Calculated properties

With DFT (PBE), we obtain for LiNbO3 (C2/m) (remark: doubtful: it includes the strain energy of another functional's geometry) a formation enthalpy of -2.55 eV atom⁻¹. Experimentally, LiNbO3 (hexagonal, R3c) has a formation enthalpy of -1365.2 kJ/mol (298 K).

Calculations on GaGe2SbTe5 (P3m1) with PET-OMat-S (machine-learned potential) (remark: doubtful: it includes the strain energy of another functional's geometry) yield a formation enthalpy of -0.13 eV atom⁻¹.

Calculations on LiNbO6SrZr (F-43m) with SevenNet-l3i5 (machine-learned potential) yield a formation enthalpy of -2.77 eV atom⁻¹.

Calculations on AsTaO4 (Pmn21) with SevenNet-l3i5 (machine-learned potential) yield a formation enthalpy of -1.95 eV atom⁻¹.

With SCAN, we obtain for BaLi2 (P6/mmm) (remark: doubtful: it includes the strain energy of another functional's geometry) a formation enthalpy of 0.03 eV atom⁻¹.

With DFT (PBE), we obtain for GeNi2Sm (Pnma) a formation enthalpy of -0.59 eV atom⁻¹.

Calculations on C2TaV (P-6m2) with PET-OMAD-S (machine-learned potential) yield a formation enthalpy of -0.49 eV atom⁻¹.

With DFT (PBEsol), we obtain for CGaW3 (Pm-3m) a formation enthalpy of 0.28 eV atom⁻¹.

Calculations on PtTl2 (I4/mcm) with PET-OMat-S (machine-learned potential) yield a formation enthalpy of -0.07 eV atom⁻¹.

With WC, we obtain for LaRh6Sn4Y (P6/mmm) (remark: doubtful: it includes the strain energy of another functional's geometry) a formation enthalpy of -0.64 eV atom⁻¹.

With DFT-LDA, we obtain for B4Lu (P4/mbm) a formation enthalpy of -0.57 eV atom⁻¹.

With r2SCAN meta-GGA, we obtain for AsFeRe (P-62m) (remark: doubtful: it includes the strain energy of another functional's geometry) a formation enthalpy of 0.29 eV atom⁻¹.

Calculations on TiWO5 (Pmn21) with DFT (PBE) yield a formation enthalpy of -2.46 eV atom⁻¹.

Calculations on SSeSn2 (Pmm2) with DFT (PBEsol) yield a formation enthalpy of -0.44 eV atom⁻¹.

With LAK, we obtain for AsCuIn2S2 (I-4m2) (remark: doubtful: it includes the strain energy of another functional's geometry) a formation enthalpy of -0.61 eV atom⁻¹.

Calculations on Ge3Pt7Si5Ti (Pm) with PET-OMat-S (machine-learned potential) yield a formation enthalpy of -0.57 eV atom⁻¹.